We ran transition-state theory on r2SCAN+rVV10 on one N2 molecule in SiO2 (amorphous, low density) (at one cell's bottleneck, in a ring of 9 Si and 9 O atoms, centred 2.59 Å from the nearest atom of the undisturbed glass, closest contact N to O 2.79 Å) (remark: not checked against measurements; the glass is a bond-switching model; one of the path's saddles is unconfirmed, so the barrier may be too low; uncertain by an order of magnitude or more; a real film may be far more permeable) and found that its log10 of the permeability in mol/(m s Pa) (that cell's, dilute gas, 25 °C) is -14.0, its log10 of the permeability in mol/(m s Pa) (that cell's, dilute gas, 200 °C) is -13.9, its log10 of the permeability in mol/(m s Pa) (that cell's, dilute gas, 400 °C) is -13.8 and its log10 of the permeability in mol/(m s Pa) (that cell's, dilute gas, 900 °C) is -13.5.
When one HF molecule in amorphous SiBCN with 8% H (modelled as Si28B24N54C8H10) is calculated with transition-state theory on r2SCAN on r2SCAN+rVV10 geometries (remark: not checked against measurements; the glass is a bond-switching model; for the intact gas, which may also react with the glass; may be too low, as a cell with no path isn't counted; uncertain by an order of magnitude or more; a real film may be far more permeable; in some cells the gas reacts beyond the saddle), the log10 of the permeability in mol/(m s Pa) (dilute gas, 200 °C, median over 3 cells) is -15.6 and the log10 of the permeability in mol/(m s Pa) (dilute gas, 400 °C, median over 3 cells) is -15.3.
We ran transition-state theory on rev-vdW-DF2 on r2SCAN+rVV10 geometries on one H2 molecule in silicon oxycarbide (amorphous, 9 at% C, 0 at% H, model formula Si42C10O64) (remark: not checked against measurements; the glass is a bond-switching model; uncertain by an order of magnitude or more; a real film may be far more permeable) and found that its log10 of the permeability in mol/(m s Pa) (dilute gas, 25 °C, median over 5 cells) is -17.7, its log10 of the permeability in mol/(m s Pa) (dilute gas, 200 °C, median over 5 cells) is -16.0, its log10 of the permeability in mol/(m s Pa) (dilute gas, 400 °C, median over 5 cells) is -15.1 and its log10 of the permeability in mol/(m s Pa) (dilute gas, 900 °C, median over 5 cells) is -14.1.
We ran transition-state theory on r2SCAN+rVV10 on one CO2 molecule in amorphous carbon-doped silicon oxide (SiCOH) with a methyl/Si molar ratio of one third (represented by Si30C10O55H30) (at one cell's bottleneck, centred 2.36 Å from the nearest atom of the undisturbed glass, closest contact O to H 2.35 Å) (remark: not checked against measurements; the glass is a bond-switching model; one of the path's saddles is unconfirmed, so the barrier may be too low; uncertain by an order of magnitude or more; a real film may be far more permeable) and found that its log10 of the permeability in mol/(m s Pa) (that cell's, dilute gas, 200 °C) is -20.6 and its log10 of the permeability in mol/(m s Pa) (that cell's, dilute gas, 400 °C) is -19.1.
We ran transition-state theory on r2SCAN on r2SCAN+rVV10 geometries on one HCl molecule in Si36N22C28H54 model of a-SiCN:H at 39 at% H (remark: not checked against measurements; the glass is a bond-switching model; for the intact gas, which may also react with the glass; uncertain by an order of magnitude or more; a real film may be far more permeable; in some cells what the saddle joins is unconfirmed, or the top is approximate, as no saddle converged, or the gas reacts beyond the saddle, or one of the path's saddles is unconfirmed, so the barrier may be too low) and found that its log10 of the permeability in mol/(m s Pa) (dilute gas, 200 °C, median over 5 cells) is -25.5 and its log10 of the permeability in mol/(m s Pa) (dilute gas, 400 °C, median over 5 cells) is -22.4.
When one NH3 molecule in a-SiO2 (1 OH per 6 Si, Si36O75H6 supercell) (at one cell's bottleneck, in a ring of 10 Si and 10 O atoms, centred 2.37 Å from the nearest atom of the undisturbed glass, closest contact H to O 1.88 Å) is calculated with transition-state theory on r2SCAN+rVV10 (remark: not checked against measurements; the glass is a bond-switching model; may hold only below about 10^-1 Pa; a lower path may be missing; uncertain by an order of magnitude or more; a real film may be far more permeable), the log10 of the permeability in mol/(m s Pa) (that cell's, dilute gas, 25 °C) is -20.2.
When one H2O molecule in organosilicate glass (SiCOH) with CH2 as a quarter of its bridges (modelled as Si32C16O48H32) (at one cell's bottleneck, centred 1.75 Å from the nearest atom of the undisturbed glass, closest contact H to O 1.89 Å) is calculated with transition-state theory on r2SCAN+rVV10 (remark: not checked against measurements; the glass is a bond-switching model; uncertain by an order of magnitude or more; a real film may be far more permeable), the log10 of the permeability in mol/(m s Pa) (that cell's, dilute gas, 200 °C) is -13.7 and the log10 of the permeability in mol/(m s Pa) (that cell's, dilute gas, 400 °C) is -14.0.
We ran transition-state theory on r2SCAN+rVV10 on one triplet O2 molecule in amorphous Si28B6P4O75 (BPSG, 3 B : 2 P : 14 Si) (at one cell's bottleneck, in a ring of 5 Si, 1 B, 1 P and 7 O atoms, centred 2.21 Å from the nearest atom of the undisturbed glass, closest contact O to B 2.46 Å) (remark: not checked against measurements; the glass is a bond-switching model; the search can miss sites where the gas takes an electron or reacts; uncertain by an order of magnitude or more; a real film may be far more permeable) and found that its log10 of the permeability in mol/(m s Pa) (that cell's, dilute gas, 25 °C) is -22.2, its log10 of the permeability in mol/(m s Pa) (that cell's, dilute gas, 200 °C) is -19.6, its log10 of the permeability in mol/(m s Pa) (that cell's, dilute gas, 400 °C) is -18.2 and its log10 of the permeability in mol/(m s Pa) (that cell's, dilute gas, 900 °C) is -16.7.
We ran transition-state theory on r2SCAN+rVV10 on one CO molecule in porous OSG low-k dielectric (SiCOH) with Si:CH3 = 3:2 (represented by Si27C18O45H54) (at one cell's bottleneck, centred 2.93 Å from the nearest atom of the undisturbed glass, closest contact C to H 2.85 Å) (remark: not checked against measurements; the glass is a bond-switching model; what the saddle joins is unconfirmed; a lower path may be missing; the top is approximate, as no saddle converged; uncertain by an order of magnitude or more; a real film may be far more permeable) and found that its log10 of the permeability in mol/(m s Pa) (that cell's, dilute gas, 25 °C) is -11.7, its log10 of the permeability in mol/(m s Pa) (that cell's, dilute gas, 200 °C) is -12.2 and its log10 of the permeability in mol/(m s Pa) (that cell's, dilute gas, 400 °C) is -12.4.
We ran transition-state theory on r2SCAN+rVV10 on one NH3 molecule in amorphous SiOCN with 11 at.% H (Si40O40N18C10H14 model) (at one cell's bottleneck, in a ring of 8 Si, 1 C, 2 N and 5 O atoms, centred 2.03 Å from the nearest atom of the undisturbed glass, closest contact H to H 2.07 Å) (remark: not checked against measurements; the glass is a bond-switching model; may hold only below about 10^1 Pa; uncertain by an order of magnitude or more; a real film may be far more permeable) and found that its log10 of the permeability in mol/(m s Pa) (that cell's, dilute gas, 25 °C) is -19.5.
We ran transition-state theory on r2SCAN+rVV10 on one H2O molecule in non-crystalline SiC hydrogenated to 42 at.% H (cell formula Si40C44H60) (at one cell's bottleneck, centred 1.4 Å from the nearest atom of the undisturbed glass, closest contact H to H 1.45 Å) (remark: not checked against measurements; the glass is a bond-switching model; may hold only below about 10^5 Pa; uncertain by an order of magnitude or more; a real film may be far more permeable) and found that its log10 of the permeability in mol/(m s Pa) (that cell's, dilute gas, 25 °C) is -22.8.
We ran transition-state theory on r2SCAN+rVV10 on one NH3 molecule in amorphous fluorinated silicon oxide (SiOF) with 7 at.% fluorine (simulation cell Si36F8O68) (remark: not checked against measurements; the glass is a bond-switching model; uncertain by an order of magnitude or more; a real film may be far more permeable; in some cells a lower path may be missing) and found that its log10 of the permeability in mol/(m s Pa) (dilute gas, 200 °C, median over 5 cells) is -18.9, its log10 of the permeability in mol/(m s Pa) (dilute gas, 400 °C, median over 5 cells) is -17.9 and its log10 of the permeability in mol/(m s Pa) (dilute gas, 900 °C, median over 5 cells) is -16.8.